Q: What does DFT-PBE give for a neutral Te-on-Sn antisite (6-fold site) in Sn₂Ge₃Se₃Te₂ [Cm] (30-atom cell, from the pure elements) (remark: doubtful: it includes the strain energy of another functional's geometry)?
A: The defect formation enthalpy ΔHf is 1.67 eV.

Q: What does DFT-r2SCAN give for a neutral S-site vacancy (site 3 of 6) in WMo₃S₆Se₂ [Cm] (24-atom cell, from the pure elements) (remark: doubtful: it includes the strain energy of another functional's geometry)?
A: The defect formation enthalpy ΔHf is 2.96 eV.

Q: What does SevenNet-0 (machine-learned potential) give for a neutral Ni vacancy in Ni3In2S2 [R-3m] (28-atom cell, from the pure elements)?
A: The defect formation enthalpy ΔHf is 0.60 eV.

Q: What does DFT-PBE give for a neutral Ga-site vacancy (site 3 of 3) in a sheet of GaTe (36-atom cell, Te-rich) (remark: doubtful: it includes the strain energy of another functional's geometry)?
A: The defect formation enthalpy ΔHf is 1.71 eV.

Q: What does DFT-PBE give for a neutral Se-site vacancy (site 1 of 5) in TeSe₅ [P1] (30-atom cell, Te-rich)?
A: The defect formation enthalpy ΔHf is 1.17 eV.

Q: What does DFT-PBEsol give for a neutral Ag-site vacancy in YAu₄Ag [F4̄3m] (24-atom cell, from the pure elements)?
A: The defect formation enthalpy ΔHf is 0.73 eV.

Q: What does MACE-MPA-0 (machine-learned potential) give for a neutral C-site vacancy (site 2 of 2) in Zr₄C₃N [R3̄m] (32-atom cell, from the pure elements)?
A: The defect formation enthalpy ΔHf is 1.21 eV.

Q: What does DFT (LDA) give for a neutral As-on-Ga antisite in GaAl₂P₂As [P3m1] (24-atom cell, from the pure elements) (remark: doubtful: it includes the strain energy of another functional's geometry)?
A: The defect formation enthalpy ΔHf is 2.02 eV.

Q: What does revTPSS give for a neutral Ca-on-Ni antisite in CaNi₂P₂ [I4/mmm] (25-atom cell, from the pure elements) (remark: doubtful: it includes the strain energy of another functional's geometry)?
A: The defect formation enthalpy ΔHf is 2.77 eV.

Task: estimate the r²SCAN+D4 result for a neutral Se-site vacancy (site 3 of 4) in Bi₃TeSe₂ [P3m1] (36-atom cell, from the pure elements) (remark: doubtful: it includes the strain energy of another functional's geometry).
Answer: defect formation enthalpy ΔHf 2.29 eV

Task: estimate the PET-OMat-S (machine-learned potential) result for a neutral As-site vacancy (site 3 of 5) in In₄AlAs₅ [Cm] (30-atom cell, from the pure elements).
Answer: defect formation enthalpy ΔHf 2.12 eV

Q: What does PBE+D3(BJ) give for a neutral H interstitial in In3GaSe3S [P3m1] (32-atom cell, from the pure elements) (remark: doubtful)?
A: The defect formation enthalpy ΔHf is 1.16 eV.

Q: What does PBE+D3(BJ) give for a neutral Nb-on-Mo antisite in NbMoSe₄ [Cm] (36-atom cell, from the pure elements)?
A: The defect formation enthalpy ΔHf is -0.59 eV.

Q: What does DFT (LDA) give for a neutral B interstitial in TaNbC₂ [P6̄m2] (48-atom cell, from the pure elements)?
A: The defect formation enthalpy ΔHf is 2.18 eV.

Q: What does DFT-PBEsol give for a neutral Y-on-Sc antisite (site 1 of 2) in YSc₂InN₄ [I4̄m2] (32-atom cell, from the pure elements)?
A: The defect formation enthalpy ΔHf is 0.45 eV.

Task: estimate the DFT-PBEsol result for a neutral Si-site vacancy in β-Si₃N₄ (28-atom cell, N-rich).
Answer: defect formation enthalpy ΔHf 8.97 eV

Q: What does RPBE give for a neutral O-site vacancy (next to 2 Ti and 1 Zr) in ZrTiO₄ [I4̄m2] (under +1.6% of biaxial strain in the (001) plane, 30-atom cell, from the pure elements) (remark: doubtful: it includes the strain energy of another functional's geometry)?
A: The defect formation enthalpy ΔHf is 4.72 eV.

Q: What does PBE+D3(BJ) give for a neutral Te vacancy in TaNbS2Te2 [P-6m2] (24-atom cell, from the pure elements)?
A: The defect formation enthalpy ΔHf is 1.70 eV.

Task: estimate the DFT-PBE result for a neutral K-site vacancy (site 2 of 2) in K₄Li₂AsP [Amm2] (under -3% of biaxial strain in the (001) plane (on the ordered crystal's own axes), 32-atom cell, from the pure elements).
Answer: defect formation enthalpy ΔHf 1.24 eV

Task: estimate the MACE-MPA-0 (machine-learned potential) result for a neutral Ge vacancy in GeSi2N4 [Imma] (56-atom cell, from the pure elements).
Answer: defect formation enthalpy ΔHf 4.06 eV

Task: estimate the SevenNet-l3i5 (machine-learned potential) result for a neutral Sc-site vacancy (site 1 of 2) in YSc₄N₅ [C2/m] (30-atom cell, from the pure elements).
Answer: defect formation enthalpy ΔHf 7.98 eV

Q: What does DFT-r2SCAN give for a neutral W-site vacancy in WMoC₂ [Pmm2] (32-atom cell, from the pure elements) (remark: doubtful: it includes the strain energy of another functional's geometry)?
A: The defect formation enthalpy ΔHf is 6.32 eV.

Q: What does DFT-PBE give for a neutral Sr-on-Hf antisite in BaSrHfTiO₆ [F4̄3m] (40-atom cell, from the pure elements)?
A: The defect formation enthalpy ΔHf is 8.49 eV.

Q: What does DFT-r2SCAN give for a neutral Al-on-Hf antisite in C14 HfAl₂ (36-atom cell, Hf-rich)?
A: The defect formation enthalpy ΔHf is 2.88 eV.